DFT results

formula, case, theory, remark, vertical transition level for charge +1 to 0 above the VBM of 4H-SiC [eV], ionic relaxation energy in charge state 0 after a vertical transition from charge state +1 [eV], vertical transition level for charge 0 to +1 above the VBM of 4H-SiC [eV], ionic relaxation energy in charge state +1 after a vertical transition from charge state 0 [eV], configuration-coordinate difference ΔQ between the +1 and 0 charge states [amu^½ Å]
Si on C's site near the interface of SiO2 on 4H-SiC(11-20), "2.0 Å into the 4H-SiC from interface 1, at a site bonded to 4 Si", HSE, one site in one model; includes a wider rearrangement of the stack; this method missed its lab check; includes rebonding, 1.92, 1.19, -0.07, 0.80, 9.8